Within DFT-r2SCAN, the (010) surface of Sr3Al2Ge2 [Immm] (9.6 Å film) is found to have a work function of 3.28 eV. The (100) surface of ScNi2Al2 [P4/nmm] (5.7 Å film) was studied in HSE12s, where its work function equals 4.18 eV. Within DFT-HSE06, the (100) surface of Pt4Cu3 [I4/mmm] (6.8 Å film) is found to have a work function of 4.76 eV. a Nb₂WMo₆(110) slab [C2/m, #12] (film 8.4 angstroms in thickness) was studied in DFT-HSE06, where its work function equals 3.95 eV. Within HSEsol, an Au₃In₃Sb(112̄0) slab [R3̄, #148] (film 8.3 angstroms in thickness) is found to have a work function of 4.31 eV. Within DFT-HSE06, a Zr₆CuAs₂(101̄0) slab [P6̄2m, #189] (film 6.4 angstroms in thickness) is found to have a work function of 3.61 eV. Within DFT-HSE06, a Mg₅Rh₆Sn(010) slab [Cmmm, #65] (film 19.7 angstroms in thickness) is found to have a work function of 4.32 eV. Within DFT-r2SCAN, the (100) surface of MnCo5Zn2 [I4/mmm] (4.0 Å film) is found to have a work function of 4.18 eV.